| Crystal | System | Theory | Remark | min. O-Ru bond distance [Å] | Longest O–Ru bond length [Å] | Bond length between surface O and adsorbate Mo [Å] |
|---|---|---|---|---|---|---|
| Ru(0001)-(2×2) with 0.25 ML of O in hcp sites | surface O atom (bonded to 3 Ru, and to Mo of the adsorbate; 0.3 Å above the adsorbate-free surface's top heavy atom) beside intact adsorbed MoO2Cl2, adsorption density 0.99 nm⁻² | r²SCAN+rVV10 | at best metastable, as a reacted form is lower | 2.11 | 2.19 | 2.01 |